Calculated properties

compound; symmetry; case; theory; result; expt.
Al₄Sb₃Bi; #8; -; DFT-PBEsol; volume 30 Å³ per atom; -
ordered Hf₀.₅Zr₀.₅O₂; #115; (001) biaxial strain, ε∥ = +1.5%, ε⊥ = 0; DFT-PBEsol; static dielectric constant 205; Hf0.5Zr0.5O2 (alloy, Pca21): static permittivity = 36 (10 nm film, 1 kHz, zero bias, oxygen-rich (10 s ozone dose), ferroelectric, small-signal capacitance)
SnReSe₄; #187; -; DFT (LDA); density of states within about 0.2 eV of the Fermi level 0.568 states/eV per atom; -
ordered W₀.₇₅Mo₀.₂₅S₂; -; two-dimensional crystal, -2% in-plane uniaxial strain perpendicular to the shortest lattice vector; HSE06@PBE; ionization potential 5.9 eV; -